Calculated properties

With r²SCAN+U, we obtain for wolframite-type manganese molybdate a η_OER of 0.94 V, a ΔG_O* − ΔG_OH* of 2.17 eV, a ΔG(*OH) of 1.21 eV and an unsigned offset of the step free energy ΔG(OH → O) from 1.6 eV of 0.57 eV.